We ran GFN1-xTB (tight binding) on ordered Si0.4375Ge0.5625 (P3m1) and found that its volume per atom is 23.3 Å³/atom.
When Zr3PdAl3Si2 (P-62m) is calculated with HSE06, the C33 is 214.7 GPa, the C44 is 99.20 GPa, the Voigt-Reuss-Hill Poisson ratio ν_VRH is 0.314, the longitudinal acoustic velocity (polycrystalline average) is 6.279 km/s, the S-wave velocity of the polycrystalline material is 3.273 km/s and the θD^el is 425.2 K.